{"compound": "Sn3S5Se", "space_group": "P3m1", "method": "PBEsol+D3", "computed widest gap in the density of states around EF [eV]": 0.711, "computed E_gap (HOMO-LUMO) [eV]": 0.711}